{"compound": "AlGa3In4N8", "space_group": "Pm", "system": "(001) in-plane biaxial strain of +1%", "method": "PET-OMAD-S (machine-learned potential)", "energy relative to the unstrained cell [meV/atom]": 1.925, "mean in-plane stress, positive in tension [GPa]": 2.364}
{"compound": "MoWS2Te2", "space_group": "P3m1", "system": "[1-100], [11-20] shear strain component = +6.75%", "method": "rev-vdW-DF2", "energy relative to the unstrained cell [meV/atom]": 21.04, "shear stress [GPa]": 4.606}
{"compound": "Al2NP", "space_group": "R3m", "system": "-1% uniaxial strain along [1-100]", "method": "PBEsol", "energy relative to the unstrained cell [meV/atom]": 0.435, "uniaxial stress, positive in tension [GPa]": -1.183}
{"compound": "α-SnWO4", "system": "+2% equibiaxial strain in (100), other strain components zero", "method": "PBEsol", "energy relative to the unstrained cell [meV/atom]": 5.815, "mean in-plane stress, positive in tension [GPa]": 3.688}
{"compound": "Si5GeN8", "space_group": "Pm", "system": "(001) in-plane biaxial strain of -1.5%", "method": "PET-MAD-S 1.6 (machine-learned potential)", "energy relative to the unstrained cell [meV/atom]": 6.964, "mean in-plane stress, positive in tension [GPa]": -6.987}
{"compound": "AlIn3Sc2N6", "space_group": "Pm", "system": "uniaxial [100] strain of -1%", "method": "r2SCAN", "energy relative to the unstrained cell [meV/atom]": 1.223, "uniaxial stress, positive in tension [GPa]": -3.221}
{"compound": "HfSnGe2O8", "space_group": "Cmm2", "system": "+1.5% biaxial strain in the (001) plane", "method": "PBEsol", "energy relative to the unstrained cell [meV/atom]": 4.679, "mean in-plane stress, positive in tension [GPa]": 4.844}
{"compound": "Ge3Hf3N8", "space_group": "P-6", "system": "(0001) in-plane biaxial strain of +2%", "method": "PET-OMat-S (machine-learned potential)", "energy relative to the unstrained cell [meV/atom]": 9.846, "mean in-plane stress, positive in tension [GPa]": 5.325}
{"compound": "full-Heusler AlFeCo2", "system": "uniaxial [001] strain of +1.5%, laterally clamped", "method": "CHGNet 0.3.0 (machine-learned potential)", "energy relative to the unstrained cell [meV/atom]": 1.462, "uniaxial stress, positive in tension [GPa]": 2.710}
{"compound": "Sn4Ge3Si5", "space_group": "Cm", "system": "+2% biaxial strain in the (010) plane", "method": "PET-OMAD-S (machine-learned potential)", "energy relative to the unstrained cell [meV/atom]": 7.238, "mean in-plane stress, positive in tension [GPa]": 2.043}
{"compound": "manganese diboride (MnB2)", "space_group": "P6/mmm", "system": "(0001) in-plane biaxial strain of +2.25%", "method": "PBEsol", "remark": "doubtful", "energy relative to the unstrained cell [meV/atom]": 13.47}
{"compound": "AlGaPSb", "space_group": "P3m1", "system": "[1-100], [0001] shear strain component = +3.38%", "method": "WC", "energy relative to the unstrained cell [meV/atom]": 2.389, "shear stress [GPa]": 0.920}
{"compound": "tetragonal BTO", "system": "+2.4% equibiaxial strain in (100), other strain components zero", "method": "PBEsol", "energy relative to the unstrained cell [meV/atom]": 12.80, "mean in-plane stress, positive in tension [GPa]": 6.226}
{"compound": "AgCuAl", "space_group": "P3m1", "system": "+2.4% uniaxial strain along [0001], other dimensions held", "method": "PBEsol", "remark": "doubtful", "energy relative to the unstrained cell [meV/atom]": 4.999}
{"compound": "delta-hafnium mononitride", "system": "(111) in-plane biaxial strain of +2.4%", "method": "PET-OMat-S (machine-learned potential)", "energy relative to the unstrained cell [meV/atom]": 16.44, "mean in-plane stress, positive in tension [GPa]": 9.370}
{"compound": "WTi3Si2Ge2", "space_group": "Pm", "system": "-2.4% biaxial strain in the (001) plane", "method": "r2SCAN", "energy relative to the unstrained cell [meV/atom]": 13.46, "mean in-plane stress, positive in tension [GPa]": -5.910}
{"compound": "AlInAsSb", "space_group": "Pmm2", "system": "+2.4% equibiaxial strain in (001), other strain components zero", "method": "PBE", "energy relative to the unstrained cell [meV/atom]": 10.26, "mean in-plane stress, positive in tension [GPa]": 2.389}
{"compound": "palmierite-type Nb2Ba3O8", "system": "uniaxial [1-100] strain of +3%", "method": "PBE", "energy relative to the unstrained cell [meV/atom]": 2.700, "uniaxial stress, positive in tension [GPa]": 1.624}
{"compound": "HfNb5N6", "space_group": "P-6m2", "system": "+2.4% uniaxial strain along [11-20], other dimensions held", "method": "MACE-MPA-0 (machine-learned potential)", "energy relative to the unstrained cell [meV/atom]": 10.86, "uniaxial stress, positive in tension [GPa]": 12.95}
{"compound": "Li3Ag3Sn2", "space_group": "R3m", "system": "-0.5% uniaxial strain along [1-100]", "method": "CHGNet 0.3.0 (machine-learned potential)", "energy relative to the unstrained cell [meV/atom]": -0.831, "uniaxial stress, positive in tension [GPa]": 1.203}
{"compound": "Mn4ScEuP4", "space_group": "P2/m", "system": "uniaxial [010] strain of +0.8%", "method": "SevenNet-0 (machine-learned potential)", "energy relative to the unstrained cell [meV/atom]": 0.336, "uniaxial stress, positive in tension [GPa]": 0.844}
{"compound": "InGa2N3", "space_group": "P-3m1", "system": "uniaxial [11-20] strain of -2%", "method": "PET-OMat-S+D3(BJ) (machine-learned potential)", "energy relative to the unstrained cell [meV/atom]": 4.127, "uniaxial stress, positive in tension [GPa]": -6.243}
{"compound": "TaWC2", "space_group": "P4/mmm", "system": "-1.5% biaxial strain in the (001) plane", "method": "PBEsol", "remark": "doubtful", "energy relative to the unstrained cell [meV/atom]": 14.96}
{"compound": "NbTaNa2O6", "space_group": "R3", "system": "(0001) in-plane biaxial strain of +1%", "method": "SevenNet-l3i5 (machine-learned potential)", "energy relative to the unstrained cell [meV/atom]": 2.254, "mean in-plane stress, positive in tension [GPa]": 2.679}